Compound & Symmetry & Case & Method & Remark & Result \\
\hline
PtTe & R$\bar{3}$m & P substituting for Te, under +1% of biaxial strain in the (0001) plane, 7.14% P & rev-vdW-DF2 & - & DOS within ~0.4 eV of E$_F$ 0.478 states/eV per atom \\
Ba$_3$SrNb$_2$O$_9$ & P$\bar{3}$m1 & - & r²SCAN & - & length of lattice vector a 5.958 Å; cell parameter along the c axis 7.656 Å; mass per unit volume 5.851 g/cm3; average nearest-neighbor distance 2.173 Å; average distance from Nb to its 3 nearest neighbors 1.894 Å \\
Na$_2$ZnHfO$_4$ & C2/m & - & LDA & doubtful: it includes the strain energy of another functional's geometry & heat of formation -2.60 eV per atom \\
InGaS2 & P3m1 & sheet, 2 layers & r²SCAN & doubtful & CBM depth below vacuum 4.71 eV \\
Al3P2As & P1 & Ge substituting for As (site 1 of 2), 1 in 4 & PBE+D3(BJ) & doubtful: it includes the strain energy of another functional's geometry & substitution energy 1.87 eV \\
CoCu(001) surface & P2/m & 14.2 Å film & MEAM (force field) & - & specific surface energy 1.37 J/m² \\
Co$_3$PtSi$_4$ & R3 & - & r²SCAN & - & DOS within ~0.4 eV of E$_F$ 0.349 states/eV per atom \\
Ge & - & neutral H interstitial, 54-atom cell & SCAN & doubtful & DOS within ~0.4 eV of E$_F$ 0.071 states/eV per atom \\
YScNb$_2$O$_8$ & P2 & - & MACE-MPA-0 (machine-learned potential) & - & heat of formation -3.21 eV per atom \\
Ru2CuAl & Pmn21 & Ge substituting for Al, 25% Ge & GGA-PBEsol & - & length of lattice vector a 4.315 Å; b 4.576 Å; cell parameter along the c axis 5.277 Å; mean dopant-site bond length (CN = 12) 2.646 Å; ΔV/V (per-atom volumes) 0.192 % \\
SnZnS$_2$ & R$\bar{3}$m & - & rev-vdW-DF2 & - & length of lattice vector a 3.849 Å; cell parameter along the c axis 46.63 Å \\
L12 ScPt$_3$ & Pm$\bar{3}$m & neutral Sc vacancy defect, 32-atom cell, Pt-rich & GGA-PBE & - & defect formation enthalpy ΔH$_f$ 0.86 eV \\